Calculated properties

Formula, Space group, Theory, Remark, Bulk modulus [GPa]
NbTa3C2, Pm, PET-OMAD-S (machine-learned potential), -, 221
SnCuPdSc, F-43m, hybrid DFT (HSE06), -, 120
MgCaPCl, R-3m, PET-OMAD-S+D3(BJ) (machine-learned potential), -, 40
ZrCuSi, P-6m2, DFT (PBEsol), doubtful: two programs disagree under PBEsol, 132
Cd3In3P3SeS2, Cm, HISS, -, 68
LiNaSO4, I-4, PBEsol+D3, -, 39
Li4CaP2, R-3m, DFT (PBEsol), -, 47
Zn2K2PAs, P-6m2, DFT (PBEsol), -, 38
Mg5SSeTe3, R3m, DFT (PBEsol), -, 41
AgIn3As2Se2, P-4m2, DFT (PBEsol), -, 55
CuBaGe2, R-3m, PET-OMat-S (machine-learned potential), -, 47
MnSi2 (manganese disilicide), P6_222, MACE-MPA-0 (machine-learned potential), -, 300
Ga2Au2ScSr, P-3m1, MACE-MPA-0 (machine-learned potential), -, 61
IrAuS2, R-3m, DFT (PBEsol), -, 135
ZnTl2Se4, P-42m, PET-OMAD-S (machine-learned potential), -, 33
Al4CuAg2Ir, P3m1, DFT (PBEsol), -, 132
InGa4Sb5, I-4, PET-OMAD-S (machine-learned potential), -, 47
Al2RhBa, R-3m, DFT (PBEsol), -, 61
SnZrScC, P-6m2, PET-OMAD-S (machine-learned potential), -, 104
ZnCN2 (zinc cyanamide), I-4m2, PET-OMat-S (machine-learned potential), -, 81
AlZrC2, P4/mmm, DFT (PBEsol), -, 198
Mo6SiAs, Pm-3, PET-MAD-S 1.6 (machine-learned potential), -, 218
Cs5AgO2Te, P4/mmm, GAM, -, 15
AlCu2Sc3, P4/mmm, DFT (PBEsol), -, 91